First-principles data

With rev-vdW-DF2, we obtain for cyclo-CH(O)CHCHCHCHCH adsorbed on Mo(321) a shortest bond from adsorbate O to surface Mo of 2.11 Å, a shortest bond from adsorbate C to surface Mo of 2.20 Å, a O-C bond length within the adsorbate of 1.47 Å and a longest C-C bond length within the adsorbate of 1.55 Å.